At the r2SCAN level, Ba2YAuO6 (Fm-3m) shows a Ba RMS displacement per axis at 298 K of 0.083 angstrom, an Y RMS displacement per axis at 298 K of 0.060 angstrom, an Au RMS displacement per axis at 298 K of 0.048 angstrom and an O RMS displacement per axis at 298 K of 0.097 angstrom.
At the r2SCAN+rVV10 level, C2H12ClNNa2O8P2 (P21/m, #11) shows a Na RMS displacement per axis at 298 K of 0.135 angstrom, a C RMS displacement per axis at 298 K of 0.127 angstrom, a P RMS displacement per axis at 298 K of 0.104 angstrom, an O RMS displacement per axis at 298 K of 0.133 angstrom, a N RMS displacement per axis at 298 K of 0.120 angstrom and a H RMS displacement per axis at 298 K of 0.194 angstrom.
According to r2SCAN, RbAg(NO3)2 (P21/c, #14) has a Rb RMS displacement per axis at 298 K of 0.157 angstrom, an Ag RMS displacement per axis at 298 K of 0.175 angstrom, a N RMS displacement per axis at 298 K of 0.154 angstrom and an O RMS displacement per axis at 298 K of 0.185 angstrom.
At the r2SCAN level, Cu2BeSiS4 (I-42m) shows a Cu RMS displacement per axis at 298 K of 0.110 angstrom, a Be RMS displacement per axis at 298 K of 0.097 angstrom, a Si RMS displacement per axis at 298 K of 0.078 angstrom and a S RMS displacement per axis at 298 K of 0.082 angstrom.